| compound | case | method | remark | thermodynamic threshold (T = 0 K) [eV] |
|---|---|---|---|---|
| the gas-phase dissociative electron attachment e⁻ + CH2NHMe → MeN=CH2 + H⁻ | parent molecule: methylaminomethyl radical | CCSD(T)//ωB97X-D3(BJ) | not checked against measurements | 0.71 |
| gas-phase dissociative ionization e⁻ + TiMeCl → TiMe⁺ + Cl + 2 e⁻ | - | ωB97M-V//ωB97X-D3(BJ) | not checked against measurements | 11.24 |
| Cl⁻ production by DEA to gas-phase CCl2BrI with CClBrI as the neutral fragment | - | PBE0-D3(BJ)//ωB97X-D3(BJ) | not checked against measurements | -0.76 |
| gas-phase dissociative electron attachment e⁻ + InMe(NHtBu) → In(NHtBu)⁻ + CH3 | - | ωB97M-V//ωB97X-D3(BJ) | not checked against measurements | 0.76 |
| electron-attachment-induced fragmentation of vapor-phase GaCl2(AsH3) into GaCl(AsH3)⁻ and neutral Cl | - | PBE0-D3(BJ)//ωB97X-D3(BJ) | not checked against measurements | 2.03 |
| the gas-phase dissociative ionization e⁻ + RuI → Ru + I⁺ + 2 e⁻ | - | r2SCAN-D4//ωB97X-D3(BJ) | not checked against measurements; includes a large, rough spin-orbit shift; an atom's spin-orbit lowering may be too small | 13.04 |
| gas-phase DEA pathway of BH(NH3) with BH⁻ as the ionic fragment and NH3 as the neutral fragment | - | B2GP-PLYP-D3(BJ)//ωB97X-D3(BJ) | not checked against measurements; a ground state's spin is unsure | 0.51 |
| the gas-phase dissociative ionization e⁻ + RuCpCl → RuCl + Cp⁺ + 2 e⁻ | - | r2SCAN-D4//ωB97X-D3(BJ) | not checked against measurements | 12.64 |
| reaction VOF3(g) + e⁻ → VOF2⁺(g) + F(g) + 2e⁻ | - | CCSD(T)//ωB97X-D3(BJ) | not checked against measurements; some of this molecule's thresholds have a large triples correction | 15.31 |
| gas-phase dissociative ionization e⁻ + Hf(EtCp)(NMe2)2 → Hf(NMe2)2⁺ + EtCp + 2 e⁻ | - | ωB97M-V//ωB97X-D3(BJ) | not checked against measurements | 10.05 |
| the gas-phase dissociative electron attachment e⁻ + RuF2Cl → RuFCl⁻ + F | - | r2SCAN-D4//ωB97X-D3(BJ) | not checked against measurements | 1.53 |
| electron-attachment-induced fragmentation of vapor-phase TeI4 into TeI3⁻ and neutral I | - | r2SCAN-D4//ωB97X-D3(BJ) | not checked against measurements | -2.55 |
| reaction Nb(SiH3)F4(g) + e⁻ → NbF4⁺(g) + SiH3(g) + 2e⁻ | - | PBE0-D3(BJ)//ωB97X-D3(BJ) | not checked against measurements | 9.92 |
| gas-phase negative-ion formation process BaI + e⁻ → I⁻ + Ba | - | ωB97M-V//ωB97X-D3(BJ) | not checked against measurements; the neutral has a lower form | 0.13 |
| reaction Ru(CO)4(N2)(g) + e⁻ → Ru(CO)4⁺(g) + N2(g) + 2e⁻ | - | r2SCAN-D4//ωB97X-D3(BJ) | not checked against measurements | 8.15 |
| Br⁻ production by DEA to gas-phase NClBr2 with NClBr as the neutral fragment | - | B2GP-PLYP-D3(BJ)//ωB97X-D3(BJ) | not checked against measurements | -2.15 |
| gas-phase negative-ion formation process RuF + e⁻ → F⁻ + Ru | - | B2GP-PLYP-D3(BJ)//ωB97X-D3(BJ) | not checked against measurements; includes a large, rough spin-orbit shift; an atom's spin-orbit lowering may be too small | 0.91 |
| gas-phase dissociative ionization e⁻ + BMe(NH3) → BMe + NH3⁺ + 2 e⁻ | - | CCSD(T)//ωB97X-D3(BJ) | not checked against measurements | 10.41 |
| the gas-phase dissociative ionization e⁻ + AlCl(NMe2) → Al(NMe2)⁺ + Cl + 2 e⁻ | - | ωB97M-V//ωB97X-D3(BJ) | not checked against measurements | 10.90 |
| electron-attachment-induced fragmentation of vapor-phase GaBr2I into GaBrI⁻ and neutral Br | - | CCSD(T)//ωB97X-D3(BJ) | not checked against measurements | 0.29 |
| gas-phase reaction e + Ge(SiCl3)Cl3 → Ge(SiCl3)Cl2 + Cl⁺ + 2e | - | B2GP-PLYP-D3(BJ)//ωB97X-D3(BJ) | not checked against measurements | 16.70 |
| the gas-phase dissociative electron attachment e⁻ + TiCl3(NEt2) → TiCl2(NEt2) + Cl⁻ | - | PBE0-D3(BJ)//ωB97X-D3(BJ) | not checked against measurements | 0.60 |
| H⁻ production by DEA to gas-phase InH2(NH2) with InH(NH2) as the neutral fragment | - | r2SCAN-D4//ωB97X-D3(BJ) | not checked against measurements | 2.26 |
| the gas-phase dissociative electron attachment e⁻ + TiFCl → TiF + Cl⁻ | - | ωB97M-V//ωB97X-D3(BJ) | not checked against measurements | 1.38 |
| gas-phase dissociative electron attachment e⁻ + SeH(OEt) → SeH⁻ + OEt | - | CCSD(T)//ωB97X-D3(BJ) | not checked against measurements; a structure keeps a stray imaginary mode | 0.08 |
| gas-phase NH3⁺ formation via e⁻ + BF2(NH3) → BF2 + NH3⁺ + 2e⁻ | - | CCSD(T)//ωB97X-D3(BJ) | not checked against measurements | 10.87 |
| gas-phase dissociative ionization e⁻ + 4-NCC6H4NH2 → C7H5N2⁺ (SMILES N#Cc1ccc([NH])cc1) + H + 2 e⁻ | parent molecule: 4-aminobenzonitrile | ωB97M-V//ωB97X-D3(BJ) | - | 12.53 |
| gas-phase dissociative electron attachment e⁻ + B(SiMe3)Cl2 → B(SiMe3)Cl + Cl⁻ | - | PBE0-D3(BJ)//ωB97X-D3(BJ) | not checked against measurements | 1.53 |
| electron-impact fragmentation of GeCl(OH)3 gas into the positive ion GeCl(OH)2⁺ and the negative ion OH⁻ | - | ωB97M-V//ωB97X-D3(BJ) | not checked against measurements | 10.58 |
| gas-phase reaction e + GeF3(NH2) → GeF2(NH2) + F⁺ + 2e | - | r2SCAN-D4//ωB97X-D3(BJ) | not checked against measurements | 22.74 |
| gas-phase dissociative ionization e⁻ + TiCl(OMe)3 → Ti(OMe)3⁺ + Cl + 2 e⁻ | - | B2GP-PLYP-D3(BJ)//ωB97X-D3(BJ) | not checked against measurements | 10.84 |
| gas-phase dissociative electron attachment e⁻ + AsH2(NEt2) → AsH2⁻ + NEt2 | - | ωB97M-V//ωB97X-D3(BJ) | not checked against measurements | 0.99 |